DFT results

PBEsol run on Cd₂Sn₂STe₃ (space group P4/mmm) finished: computed band gap = 0.00 eV
optPBE-vdW run on Al3Cu4 (space group I4/mmm), +1% uniaxial strain along [001] finished: density of states within about 0.2 eV of the Fermi level = 0.199 states/eV per atom
PBEsol run on CaAuO2 (space group Cmmm) finished: elastic Debye temperature = 320.4 K
PBEsol run on Cd₂Zn₄STe₂Se₃ (space group Cm), -2% (001) biaxial strain finished: energy relative to the unstrained cell = 7.301 meV/atom, mean in-plane stress, positive in tension = -2.251 GPa
HLE17 run on V₂Bi₅O₁₂ (space group C2/m), ferromagnetic order finished: magnetic moment = 0.05 μB per atom
r2SCAN run on Cu₂B₂S₂TeSe (space group C2) finished: formation energy = -0.20 eV per atom
HSE06 run on Ge₇Se₆Te (space group C2/m) finished: computed smallest direct gap = 0.264 eV
r²SCAN+rVV10 run on Mo₄SeTe₇ (space group P3m1), -2.4% (0001) biaxial strain finished: computed smallest direct gap = 0.847 eV
HSE06+D3 run on beta-arsenic tritelluride (space group R3̄m) finished: computed smallest direct gap = 0.417 eV; vs lab value: As2Te3 (monoclinic, C2/m): band gap 1.0 eV (0 K)
PBEsol run on Ag₃Co₃Al (space group R3m), ferromagnetic order finished: volume = 13.6 Å³ per atom
MACE-MPA-0 (machine-learned potential) run on InAlS3 (space group R3c) finished: lowest optical phonon at the zone centre (negative if imaginary) = 79.68 cm⁻¹
r2SCAN run on LaWO₄ (space group C2/c), -1% (010) biaxial strain finished: longest distance from O to its first shell of neighbours = 2.212 Å, strain normal to the (010) plane = 1.126 %
PBEsol run on PdPtGe (space group P6₃mc), +2.4% (0001) biaxial strain finished: volume = 15.7 Å³ per atom
PBEsol run on MnCoAl2 (space group P4/mmm) finished: density of states within about 0.2 eV of the Fermi level = 0.663 states/eV per atom, mean Fermi velocity = 3.019 10⁵ m/s, spin polarisation near the Fermi level = -64.60 %, largest spin moment on one atom = 1.590 μB, magnetocrystalline anisotropy (positive for an easy axis) = -0.062 meV/atom, magnetocrystalline anisotropy per volume (positive for an easy axis) = -0.838 MJ/m³
PET-MAD-S 1.6 (machine-learned potential) run on CsLiCdSe₂ (space group P2/c) finished: volume = 28.9 Å³ per atom
PBEsol run on PdRuF₆ (space group P3) finished: density of states within about 0.4 eV of the Fermi level = 0.620 states/eV per atom, spin polarisation near the Fermi level = -33.15 %, largest spin moment on one atom = 1.229 μB, energy relative to the R-3 order = 22.66 meV/atom